First-principles data

* CdZnO2 (space group Pmn21), at 300 K: r2SCAN frequency below which heat is carried (50%) 53 cm-1, frequency below which heat is carried (90%) 145 cm-1
* orthorhombic Y₃O₄Cl (space group Cmcm, orthorhombic), calculated at 300 K: r2SCAN frequency below which heat is carried (50%) 98 cm-1, frequency below which heat is carried (90%) 333 cm-1
* ZnMn3Cr8S16 (space group R3m), at 600 K: r2SCAN frequency below which heat is carried (50%) 66 cm-1, frequency below which heat is carried (90%) 142 cm-1
* cubic zinc manganese chromium telluride ZnMnCr₄Te₈ (space group F-43m, cubic), calculated at 600 K: r²SCAN+rVV10 frequency below which heat is carried (50%) 37 cm-1, frequency below which heat is carried (90%) 74 cm-1
* Ba2Mg2B2TeO10 (space group Cmce), at 300 K: r2SCAN frequency below which heat is carried (50%) 65 cm-1, frequency below which heat is carried (90%) 268 cm-1
* rhombohedral MnCN₂ (manganese carbodiimide) (space group R-3m, rhombohedral), calculated at 300 K: r2SCAN frequency below which heat is carried (50%) 93 cm-1, frequency below which heat is carried (90%) 225 cm-1
* Ca3V2O3S4 (space group P63), at 300 K: r2SCAN frequency below which heat is carried (50%) 44 cm-1, frequency below which heat is carried (90%) 170 cm-1
* orthorhombic HfO₂ (hafnium dioxide) (space group Pmn2₁, orthorhombic), calculated at 600 K: r2SCAN frequency below which heat is carried (50%) 75 cm-1, frequency below which heat is carried (90%) 349 cm-1
* AlOCl (space group Pmmn), at 600 K: r²SCAN+rVV10 frequency below which heat is carried (50%) 75 cm-1, frequency below which heat is carried (90%) 345 cm-1
* spinel Cr₂ZnSe₄, calculated at 600 K: r2SCAN frequency below which heat is carried (50%) 48 cm-1, frequency below which heat is carried (90%) 115 cm-1
* orthorhombic GaLaOS₂ (space group Pca2₁, orthorhombic), calculated at 300 K: r2SCAN frequency below which heat is carried (50%) 49 cm-1, frequency below which heat is carried (90%) 139 cm-1
* rhombohedral barium silver bismuth oxide Ba₃AgBiO₆ (space group R-3c, rhombohedral), calculated at 300 K: r2SCAN frequency below which heat is carried (50%) 37 cm-1, frequency below which heat is carried (90%) 179 cm-1
* monoclinic SrPdP₂O₈ (space group C2/c, monoclinic), calculated at 300 K: r2SCAN frequency below which heat is carried (50%) 58 cm-1, frequency below which heat is carried (90%) 272 cm-1
* cubic Na₂MoO₄ (sodium molybdate) (space group Fd-3m, cubic), calculated at 300 K: r2SCAN frequency below which heat is carried (50%) 70 cm-1, frequency below which heat is carried (90%) 277 cm-1
* monoclinic barium cobalt ruthenium oxide Ba₃Co₂RuO₉ (space group Cm, monoclinic), calculated at 300 K: r²SCAN+U frequency below which heat is carried (50%) 57 cm-1, frequency below which heat is carried (90%) 226 cm-1
* orthorhombic Al₂Ga₂As₂O₉ (space group Pbam, orthorhombic), calculated at 600 K: r2SCAN frequency below which heat is carried (50%) 50 cm-1, frequency below which heat is carried (90%) 440 cm-1
* cubic lithium cadmium antimonide LiCdSb (space group F-43m, cubic), calculated at 300 K: r²SCAN+rVV10 frequency below which heat is carried (50%) 36 cm-1, frequency below which heat is carried (90%) 60 cm-1
* tetragonal MnCu₂SiS₄ (space group I-42m, tetragonal), calculated at 600 K: r2SCAN frequency below which heat is carried (50%) 36 cm-1, frequency below which heat is carried (90%) 73 cm-1
* ZnTa2O6 (space group P42/mnm), at 300 K: r2SCAN frequency below which heat is carried (50%) 68 cm-1, frequency below which heat is carried (90%) 272 cm-1
* Mn3AlTe6 (space group Pm), at 300 K: r²SCAN+rVV10 frequency below which heat is carried (50%) 31 cm-1, frequency below which heat is carried (90%) 73 cm-1
* Sr4PbI4 (space group C2/m), at 300 K: r²SCAN+rVV10 frequency below which heat is carried (50%) 22 cm-1, frequency below which heat is carried (90%) 55 cm-1
* tetragonal La₂SeSF₂ (space group P4mm, tetragonal), calculated at 600 K: r2SCAN frequency below which heat is carried (50%) 59 cm-1, frequency below which heat is carried (90%) 145 cm-1
* monoclinic silver copper fluoride AgCu₂F₆ (space group C2/m, monoclinic), calculated at 300 K: r2SCAN frequency below which heat is carried (50%) 53 cm-1, frequency below which heat is carried (90%) 173 cm-1
* rhombohedral yttrium scandium nitride YScN₂ (space group R-3m, rhombohedral), calculated at 600 K: r2SCAN frequency below which heat is carried (50%) 124 cm-1, frequency below which heat is carried (90%) 367 cm-1
* orthorhombic nickel uranium oxide NiUO₄ (space group Imma, orthorhombic), calculated at 600 K: r²SCAN+U frequency below which heat is carried (50%) 72 cm-1, frequency below which heat is carried (90%) 416 cm-1
* rhombohedral manganese indium gallium sulfide MnInGaS₄ (space group R3m, rhombohedral), calculated at 300 K: r²SCAN+rVV10 frequency below which heat is carried (50%) 52 cm-1, frequency below which heat is carried (90%) 110 cm-1
* Cd2GeSiP4 (space group I-4), at 300 K: r2SCAN frequency below which heat is carried (50%) 35 cm-1, frequency below which heat is carried (90%) 72 cm-1
* trigonal lanthanum chromium iridium oxide LaCrIrO₆ (space group P-31c, trigonal), calculated at 600 K: r²SCAN+U frequency below which heat is carried (50%) 63 cm-1, frequency below which heat is carried (90%) 260 cm-1
* orthorhombic iron aluminum silicide Fe₃Al₂Si₄ (space group Cmcm, orthorhombic), calculated at 300 K: r2SCAN frequency below which heat is carried (50%) 105 cm-1, frequency below which heat is carried (90%) 281 cm-1
* AgInSnSe4 (space group Imma), at 300 K: r²SCAN+rVV10 frequency below which heat is carried (50%) 24 cm-1, frequency below which heat is carried (90%) 89 cm-1
* hexagonal CrSeS (space group P6₃mc, hexagonal), calculated at 300 K: r²SCAN+rVV10 frequency below which heat is carried (50%) 72 cm-1, frequency below which heat is carried (90%) 126 cm-1
* BaAgAs (space group P63/mmc), at 300 K: r²SCAN+rVV10 frequency below which heat is carried (50%) 50 cm-1, frequency below which heat is carried (90%) 85 cm-1